First-principles data

## adsorbed CH3 on Ir(211) with preadsorbed CO at 9.1 per nm², 1.09 nm² cell
rev-vdW-DF2 results
shortest C-Ir distance (adsorbate C, surface Ir): 2.13 angstrom
maximum C-H bond length within the adsorbate: 1.10 angstrom